{"compound": "(101)-oriented alpha-cristobalite SiO2 with 4.9 Q3 Si-OH surface sites per nm²", "system": "band of the antisymmetric N-H stretch of NH2 bonded to Hf (one mode per cell) at the reacting site after the step O-HfI3* + NH3 → O-HfI2(NH2)* + HI (earlier: HfI4 binds at O-H and loses I as HI), 1.6 nm² cell", "method": "PBEsol", "remark": "another conformer than in r2SCAN+rVV10; the product may have lower forms", "avg. bond length (stretching bonds) [Å]": 1.025}
{"compound": "bare MgO(100)", "system": "band of the O-Si stretch of Si bonded to three C and O (one mode per cell) at the reacting site after the step SiMe3(NMe2) → SiMe3* + NMe2*, 1.4 nm² cell", "method": "r2SCAN+rVV10", "remark": "the product may have lower forms", "avg. bond length (stretching bonds) [Å]": 1.697, "Cartesian interatomic force constant along the bond [eV/Å²]": 17.2, "portion of the band attributable to the stated motion [%]": 51}